First-principles data

r²SCAN run on SrAgZn2Sn (Imm2) finished: C_abs/V of a small sphere in water (400–700 nm) = 19 μm²/μm³, C_abs/V of a small sphere in water (700–1350 nm) = 6.3 μm²/μm³
r²SCAN+rVV10 run on FrAmTe2 (francium americium telluride) (R-3m, rhombohedral) finished: C_abs/V of a small sphere in water (400–700 nm) = 7.2 μm²/μm³, C_abs/V of a small sphere in water (700–1350 nm) = 3.5 μm²/μm³